Simulation summary

HSE06-D3(BJ)//r²SCAN+rVV10 predicts that the reaction N-H* + Zr(NMe2)4 → N-Zr(NMe2)3* + HNMe2 (first ligand exchange) on 2×1-reconstructed silicon (100) surface with each dimer capped by one NH2 and one H, every NH2 at the same end along the row (calculated in a cell of 1.18 square nanometers) (remark: its k-points omit Γ, so the gap may be too wide) has an E_LUMO of the reacted slab vs. vacuum (any gas-phase product removed) of -2.41 eV.